Crystal & Space group & System & experimental value & Method & Remark & Result \\
\hline
SrTiZn$_{6}$Ge$_{3}$ & P$\bar{6}$ & - & - & DFT-PBEsol & - & density 6.555 g/cm³; mean distance to the nearest neighbour 2.613 Å; lattice constant a 7.410 Å; lattice constant c 3.972 Å; mean distance from the Ti site to its 9 nearest neighbours 2.809 Å \\
PdPt$_{3}$Se$_{3}$Te & Pm & using the PdPt$_{3}$S$_{3}$Te cell parameters & - & DFT-PBEsol & without LO-TO splitting & highest zone-center phonon 335 cm-1 \\
Ag$_{2}$NiSn & Fm$\bar{3}$m & - & - & DFT (LDA) & - & density of states within about 0.2 eV of the Fermi level 0.503 states/eV per atom; mean Fermi velocity 6.428 10⁵ m/s \\
Y3Ga2AlN6 & Cm & - & - & SevenNet-l3i5+D3(BJ) (machine-learned potential) & - & volume 14 Å³/atom \\
TlGaBi$_{2}$ & P4/mmm & under an applied pressure of 3 GPa & - & DFT-PBE & - & change in volume -6.425 % \\
willemite-II Si$_{3}$N$_{4}$ & I$\bar{4}$3d & - & Si3N4 (P63/m): Young's modulus 303 GPa (ceramic, 300 to 1260 K, hot-pressed, mean over range); Si3N4 (phase not stated): shear modulus 123 GPa & BLYP & - & shear modulus (Hill average) 153.2 GPa; Young's modulus (Hill average) 376.6 GPa; energy relative to the P63/m structure 106.8 meV/atom \\
Pb$_{6}$SSe$_{3}$Te$_{2}$ & Pm & under uniaxial strain of +3% in the [001] direction & - & GFN1-xTB (tight binding) & - & volume 27 Å³/atom \\
AgCuCl$_{2}$ & P3m1 & +3.6% (0001) biaxial strain & - & DFT-PBE & - & hole mass (harmonic mean over directions) 0.847 m_e; energy relative to the unstrained cell 6.114 meV/atom; mean in-plane stress, positive in tension 1.306 GPa \\